Simulation summary

Within transition-state theory on ωB97M-V//r2SCAN+rVV10, the reaction Ru(tmm)(CO)3 → RuC7H6O3(CH3)* (in which the surface's Si-C bond parts, with what it took from the surface in brackets; Ru(tmm)(CO)3 = tricarbonyl(trimethylenemethane)ruthenium) on amorphous SiO$_2$ functionalized with 4.1 Si-CH$_3$ groups per square nanometer (10 Pa gas pressure, 1.45 nm² cell) (remark: r2SCAN+rVV10 missed its lab check on sticking probabilities; may include the release of crowding strain; one patch of a glass that a learned potential made; the saddle may be that of another motion; the slab may have a lower form; with estimated vibrations) is found to have a log10 of the forward rate constant from the adsorbed state (s⁻¹) at 250 °C of -22.1.
Within transition-state theory on optB88-vdW//r2SCAN+rVV10, the reaction MoO2Br* + H2 → MoHOBr(OH)* on amorphous Si$_3$N$_4$ substrate (NH$_2$ density 4.3/nm², NH density 4.3/nm²) after HBr-eliminating chemisorption of the MoO$_2$Br$_2$ precursor on N-H* to give N-MoO$_2$Br* (10 Pa gas pressure, 1.16 nm² cell) (remark: not checked against measurements; a lower path may exist; its edge-sharing tetrahedra may be unusually reactive; one patch of a glass that a learned potential made; the precursor's own reaction is doubtful; the slab has a lower form; with estimated vibrations) is found to have a log10 of the forward rate constant from the adsorbed state (s⁻¹) at 250 °C of -9.9.
The reaction O-[C5H13O2Si]* + Hf(NEtMe)4 → O-Hf(NEtMe)3* + [C5H13O2Si]NEtMe* (Hf(NEtMe)4 = tetrakis(ethylmethylamido)hafnium) at a full inhibitor layer of trimethoxy(propyl)silane (bound by Si(nPr)(OMe)3 + H* → SiC5H13O2* + CH4O; 2.5 per nm²), less one molecule per cell, on amorphous HfO$_2$ with 6.7 OH/nm² (10 Pa gas pressure, 1.19 nm² cell) was studied in transition-state theory on rev-vdW-DF2//r2SCAN+rVV10 (remark: not checked against measurements; an unconfirmed saddle; crowded by its periodic images; one patch of a glass that a learned potential made; with estimated vibrations), where its log10 of the forward rate constant from the adsorbed state (s⁻¹) at 250 °C equals -8.3.